formula	case	functional	remark	¹⁷O quadrupole coupling C_Q (eQV_zz/h) [MHz]
low-density a-InGaZnO4 model with ρ = 5.24 g·cm⁻³	O atom (bonded to 2 In and 1 Zn at 1.95 to 2.13 Å), sample 8, generated by quenching, no defect introduced	r2SCAN with semicore states	such values missed their lab check; a learned potential made the glass	4.96